First-principles data

compound & space group & case & theory & remark & result \\
\hline
O-site N dopant in low-density a-InGaZnO$_4$ (5.24 g/cc) & - & at an O site originally bonded to Ga at 1.81 Å, Ga at 1.86 Å, Zn at 2.00 Å, Fermi level at the conduction band minimum, against ½N2 and ½O2 & DD-PBE0 & a learned potential made the glass; not checked against measurements, and a related check on crystals missed; one site in one model & energy of formation for charge state -1 3.96 eV \\
AgSbTe2 & P4/mmm & r2SCAN structure & GGA-PBEsol & without dispersion, so weakly bound layers or chains may lie too far apart; the lattice has imaginary phonons at 295 K in one or more functionals & ρ₀λ product along a (constant mean free path approximation) 15.9 ×10⁻¹⁶ Ω m²; ρ₀λ product along c (constant mean free path approximation) 18.3 ×10⁻¹⁶ Ω m²; resistivity scaling figure of merit ρλ (constant-λ approximation, from orientation-averaged σ) 16.6 ×10⁻¹⁶ Ω m² \\
Gd/Nb co-doped tetragonal HfO$_2$ (P42/nmc) with 12.5% Gd and 12.5% Nb on the cation sites & - & stress-free, one quasi-random Hf24Gd4Nb4O64 cell & GGA-PBEsol & the same calculation in r2SCAN+rVV10 missed its lab check & energy difference from the polar Pca2_1 phase, E − E(Pca2_1) 0.3 meV per formula unit \\
gaseous TeF6⁺ & - & doublet, cation of: tellurium hexafluoride & ωB97X-D3(BJ) & - & Te Hirshfeld charge 1.10 e; least positive fluorine partial atomic charge (Hirshfeld) -0.07 e; maximum Hirshfeld partial charge among the F atoms 0.21 e; net Hirshfeld spin population at the Te site 0.01; min. Hirshfeld spin on one F atom 0.00; highest F Hirshfeld spin population 0.99 \\